Computed values

| formula | symmetry | method | remark | highest optical phonon frequency at Γ [cm-1] |
|---|---|---|---|---|
| Cr<sub>2</sub>Ca<sub>5</sub>N<sub>7</sub> | P-1 | r2SCAN | without LO-TO splitting | 912 |